compound & system & theory & remark & Al 2p3/2 chemical shift referenced to the substrate's own Al 2p3/2 line [eV] \\
\hline
amorphous Al$_{2}$O$_{3}$ surface at a coverage of 7.2 F atoms per nm² & surface Al atom (bonded to F and 4 O, and to O of the adsorbate; 1.8 Å below the adsorbate-free surface's top heavy atom) beside intact adsorbed W(CO)6, surface coverage 0.90 nm⁻² & HSE06 ΔSCF on r2SCAN+rVV10 geometries & its lab check passed, but had no case like this; one small patch, and a learned potential made the glass; the surface is metastable, as it has a lower form & 0.73 \\